First-principles data

formula; space group; case; theory; remark; result
monoclinic Sn2Cu3Ag3; Pm, #6; +3% biaxial strain in the (001) plane; MACE-MPA-0 (machine-learned potential); -; "strain energy 9.751 meV per atom; mean in-plane stress (negative in compression) 2.956 GPa"
tetragonal CdCaO2; P4/mmm, #123; +2.4% biaxial strain in the (001) plane; LDA; -; "strain energy 11.33 meV per atom; mean in-plane stress (negative in compression) 5.757 GPa"
hexagonal Ti6BSi2; P-62m, #189; +2% biaxial strain in the (0001) plane; PET-OMAD-S (machine-learned potential); -; "strain energy 9.140 meV per atom; mean in-plane stress (negative in compression) 4.984 GPa"
monoclinic In6P4SbAs; C2, #5; +1.8% shear strain between [100] and [010]; PET-MAD-S 1.6+D3(BJ) (machine-learned potential); -; "strain energy 0.876 meV per atom; shearing stress 0.621 GPa"
monoclinic Ru3TiO8; C2/m, #12; -2% uniaxial strain along [001]; MACE-MPA-0 (machine-learned potential); -; "strain energy 1.284 meV per atom; tension-positive uniaxial stress -1.842 GPa"
monoclinic GeSi3; C2, #5; -4.5% biaxial strain in the (001) plane; GFN1-xTB (tight binding); -; "strain energy 39.29 meV per atom; mean in-plane stress (negative in compression) -5.863 GPa"
rock salt zirconium nitride; Fm-3m, #225; -2.4% uniaxial strain along [110]; SevenNet-l3i5 (machine-learned potential); -; "strain energy 6.486 meV per atom; tension-positive uniaxial stress -7.118 GPa"
tetragonal SnRuSr2O6; I4/m, #87; +1.6% uniaxial strain along [001], other dimensions held; SevenNet-0 (machine-learned potential); -; "strain energy 2.519 meV per atom; tension-positive uniaxial stress 3.676 GPa"
Li2CoCl4; Cmmm; -4.5% biaxial strain in the (001) plane, other dimensions held; MACE-MPA-0 (machine-learned potential); -; "strain energy 17.75 meV per atom; mean in-plane stress (negative in compression) -3.441 GPa"
tetragonal Pb5S3Te2; I4/mmm, #139; +0.75% biaxial strain in the (110) plane; PET-MAD-S 1.6 (machine-learned potential); -; "strain energy 1.248 meV per atom; mean in-plane stress (negative in compression) 0.873 GPa"
cubic ScAl3N4; P-43m, #215; +0.8% uniaxial strain along [110]; PBE; -; "strain energy 0.488 meV per atom; tension-positive uniaxial stress 1.727 GPa"
orthorhombic PdCoF4; Cmmm, #65; +1.5% biaxial strain in the (001) plane, other dimensions held; CHGNet 0.3.0 (machine-learned potential); -; "strain energy 2.444 meV per atom; mean in-plane stress (negative in compression) 2.085 GPa"
trigonal Te; P3121; +1.5% uniaxial strain along [11-20], other dimensions held; PBE+D3(BJ); -; strain energy 1.260 meV per atom
hexagonal ZnMgNF; P-6m2, #187; -3% biaxial strain in the (0001) plane, other dimensions held; PBEsol; -; "strain energy 23.55 meV per atom; mean in-plane stress (negative in compression) -11.10 GPa"
tetragonal CrNbN2; P4/mmm, #123; -3% uniaxial strain along [100]; PBEsol; doubtful; strain energy 11.54 meV per atom
monoclinic SnGeO4; P2_1/c, #14; -1.5% biaxial strain in the (100) plane; rigid-ion Morse (force field); -; "strain energy 7.153 meV per atom; mean in-plane stress (negative in compression) -7.370 GPa"